crystal	space group	case	method	remark	result
tetragonal Fe$_{5}$B$_{2}$Si	I4/mcm, tetragonal	Ni at the Fe position ($\mathrm{Ni_{Fe}}$) (3-fold site), 1 in 20	PBEsol	doubtful: it relaxed to a cell whose proportions differ from the given one's by over 8%	energy of substitution 0.2 eV
orthorhombic AlRu$_{4}$TiHf$_{2}$	Pmmm, orthorhombic	-	r2SCAN	-	heat of formation -0.8 eV per atom
trigonal Al$_{3}$InPAs$_{3}$	P3m1, trigonal	neutral vacancy on the As sublattice ($\mathrm{V_{As}}$) (site 1 of 6), 48-atom cell, from the pure elements	r2SCAN	doubtful	formation energy E$_{f}$ 4.0 eV
tetragonal Cr$_{2}$W$_{3}$	P4/mmm, tetragonal	(110) facet, 4.3 Å film	HSE06	-	workfunction 4.8 eV
YPt2In	P21/m	(010) surface, 4.4 Å film	SOGGA	-	workfunction 3.8 eV
BaSrCuGe	-	(11-20) film, about 9 Å thick (on the ordered crystal's own axes), with La for the outermost Ba	SOGGA	-	workfunction 2.9 eV
orthorhombic GaBP$_{2}$	Cmmm, orthorhombic	-	r2SCAN-L	-	directionally averaged hole effective mass (harmonic mean) 0.359 m0; mixing energy relative to GaP and BP in the P42/mnm structure 145.0 meV per atom
tetragonal Ag$_{4}$Y$_{3}$Mg	P4/mmm, tetragonal	neutral vacancy on the Mg sublattice ($\mathrm{V_{Mg}}$), 32-atom cell	HSE06	-	density of states within about 0.4 eV of the Fermi energy 0.607 states/eV per atom